Crystal & Symmetry & Functional & Result \\
\hline
Cu$_2$ZnAlSe$_4$ & #121 & r²SCAN & σ$_{abs}$/V for a small spherical nanoparticle in water at λ = 400–700 nm 2.1 μm²/μm³; σ$_{abs}$/V for a small spherical nanoparticle in water at λ = 700–1350 nm 18 μm²/μm³ \\
LiPbPaS$_4$ & #74 & r²SCAN+rVV10 & energy above the ground-state hull 50 meV/atom; cohesive energy (E$_{coh}$) 4.79 eV atom⁻¹; density ρ 5.12 g/cc; SOC-corrected formation energy -1.350 eV atom⁻¹ \\
BaIn$_2$Sn$_2$ & #139 & r²SCAN & mean Bader atomic volume of barium 31.2 Å3; mean Bader atomic volume of indium 29.9 Å3; mean Bader atomic volume of tin 34.2 Å3 \\
Pb2ZrTiO6 & P4mm & r²SCAN & C11 253 GPa; C12 75.2 GPa; C13 82.0 GPa; C33 97.6 GPa; C44 35.0 GPa; C66 73.7 GPa \\
Rb$_2$Zn$_2$F$_7$ & #65 & r²SCAN & formation energy -2.50 eV atom⁻¹ \\
LaPt$_3$Zn$_2$ & #191 & r²SCAN & interband ε$_2$ at 0.5 eV 65; interband ε$_2$ at 0.75 eV 62; interband ε$_2$ at 1 eV 33; interband ε$_2$ at 1.25 eV 18; interband ε$_2$ at 1.5 eV 17; interband ε$_2$ at 2 eV 18 \\
TlSrPuCl$_6$ & #163 & r²SCAN+rVV10 & formation energy -2.29 eV atom⁻¹ \\
Zr$_3$B$_4$ & #71 & r²SCAN & unscreened Drude plasma frequency ħω_p 4.30 eV; lowest bare plasma energy over all polarisations 3.26 eV; energy of the lowest-lying plasmon 20.01 eV; α$_s$ (opaque sample) 49 %; daylight transmission at 10 nm thickness 29 %; width of the energy range where the principal components of Re ε differ in sign 0.00 eV \\
Sr$_2$MnZn$_2$As$_2$O$_2$ & #139 & r²SCAN & formation energy -1.56 eV atom⁻¹ \\
La2FeC2 & Pnma & r²SCAN & density of states at the Fermi energy 0.50 per eV per atom \\
NaLaSiS$_4$ & #4 & r²SCAN & m$_e$* 2.20 m₀ \\
Ce3As2N2 & C2/m & r²SCAN shifted to the HSE06 gap & calculated absorption onset relative to the band gap 0.25 eV; E$_{onset}$ (direct absorption, α = 10/μm) 1.04 eV; optical absorption coefficient for vertical transitions at a wavelength of 589 nm 53 per μm; theoretical maximum power conversion efficiency of a 0.5 μm thick solar cell from direct absorption 19.1 % \\
K$_3$CrPu$_2$Te$_6$ & #12 & r²SCAN+rVV10 & hole effective density of states (Nv) at 300 K 5.7e+18 per cm³; spacing between the uppermost valence band and the next one of like spin 0.46 eV; energy separation between the spin-up and spin-down valence-band maxima 0.78 eV \\
Na$_3$Mn$_3$CrSe$_8$ & #166 & HSE06 & calculated E$_{gap}$ 0.00 eV \\
Ba$_2$MgGa$_3$Sn$_4$ & #115 & r²SCAN & calculated E$_{gap}$ 0.00 eV \\
SrAu$_2$F$_8$ & #82 & r²SCAN + SOC & VB spin splitting 14 meV; linear spin-splitting coefficient for holes 0.05 eV Å; conduction-electron spin splitting 0.00 meV \\
Mg$_2$Rh$_3$In$_2$ & #166 & r²SCAN & density of states at the Fermi energy 0.39 per eV per atom \\
BaFeNpO$_5$ & #15 & r²SCAN+U & spontaneous magnetization 0.45 T \\
ordered Cs$_{0.5}$Li$_{0.5}$YS$_2$ & #63 & r²SCAN + SOC & VB spin splitting 0.00 meV; linear spin-splitting coefficient for holes 0.00 eV Å; conduction-electron spin splitting 0.00 meV; conduction band spin splitting parameter α$_c$ 0.00 eV Å \\
CsUS$_3$ & #194 & r²SCAN+rVV10 & Cs 5p PDOS per atom integrated over occupied states 6.0; barycentre of the filled part of the Cs 5p band referenced to the valence band edge E$_v$ -7.63 eV; U 6d PDOS per atom integrated over occupied states 2.6; U 5f PDOS per atom integrated over occupied states 2.8; barycentre of the filled part of the U 5f band referenced to the valence band edge E$_v$ -0.99 eV; S 3p PDOS per atom integrated over occupied states 4.5 \\
ZrP$_2$S$_8$ & #118 & r²SCAN+rVV10 & mean Bader atomic volume of zirconium 12.2 Å3; mean Bader atomic volume of phosphorus 9.9 Å3; mean Bader atomic volume of sulfur 30.2 Å3 \\
PdHfSe$_2$ & #14 & r²SCAN+rVV10 & V$_{zz}$(Hf) -21.1 ×10²¹ V/m²; EFG asymmetry parameter η at the Hf site 0.91; size of the Hf NMR quadrupolar coupling C$_Q$ 1722 MHz; highest zero-field quadrupole resonance frequency of the Hf nuclei 336 MHz \\
TiTaWMo & #216 & r²SCAN & nearest-neighbour Ta–W distance 2.77 angstrom; nearest-neighbour Ti–Mo distance 2.77 angstrom; nearest-neighbour Ti–W distance 2.77 angstrom \\
PdAg7 & Fm-3m & r²SCAN & unscreened Drude plasma frequency ħω_p 6.65 eV; plasmonic FOM (−Re ε/Im ε) at 633 nm 1.8; α$_s$ (opaque sample) 18 %; daylight transmission at 10 nm thickness 43 %; average interband dielectric loss factor ε″ over the 800–2500 nm band 42 \\
YSc5As6 & C2/m & r²SCAN & nearest-neighbour Sc–As distance 2.71 angstrom; nearest-neighbour Y–As distance 2.83 angstrom \\
W$_2$CoRh$_5$ & #38 & r²SCAN & formation energy -0.22 eV atom⁻¹ \\
MgIn2(BO3)2 & P-1 & r²SCAN & energy above the ground-state hull 104 meV/atom; cohesive energy (E$_{coh}$) 5.51 eV atom⁻¹; density ρ 4.70 g/cc \\
NaLi2CeSb2 & P-3m1 & r²SCAN & m$_h$ (∥ ab) 28 m₀; c-axis hole mass m$_h$,c 5.1 m₀ \\
YAgCr$_2$O$_8$ & #119 & r²SCAN shifted to the HSE06 gap & n$_o$(589 nm) 2.42; refractive index along the c axis at 589 nm 2.54 \\
Ca$_6$Bi$_3$O$_2$ & #139 & r²SCAN+rVV10 & formation energy -1.80 eV atom⁻¹ \\
Na$_2$CeN$_2$ & #164 & r²SCAN+rVV10 shifted to the HSE06 gap & n$_o$(589 nm) 2.89; refractive index along the c axis at 589 nm 2.51 \\
SrCuP & P63/mmc & r²SCAN & interband ε$_2$ at 3 eV 11; interband ε$_2$ at 5 eV 6.6 \\